DFT results

Mo deposition on an Mo(321) substrate by thermal ALD with sequential exposures to MoO<sub>2</sub>I<sub>2</sub> and then Al(CH<sub>3</sub>)<sub>3</sub>, doses: 10 Pa for 2 s then 100 Pa for 10 s, with 5 s purges by a mean-field microkinetic model on r²SCAN+rVV10//rev-vdW-DF2 (worse than guessing on published processes) (remark: this model missed its lab check; every site acts as a step edge in the model; saturation is unsure, as dense layers rebuild the surface; no growth of Mo, with solid Al2O3 favoured; that may be false, as this functional puts deposition too far uphill) => net Mo growth per cycle (400 °C) 0.00 atoms/nm²